r2SCAN gives the (001) surface of Ba2CaUO6 (P21/c) a surface energy of 0.92 J/m². r2SCAN predicts that Ca1 Ir2 O6 (0001) (P-31m, trigonal) has a surface energy of 0.88 J/m². r2SCAN gives the (111) surface of TiPd2Cu (I4/mmm) a surface energy of 2.09 J/m². r2SCAN gives the (10-10) surface of CaGe3O4 (P-62c) a surface energy of 0.38 J/m².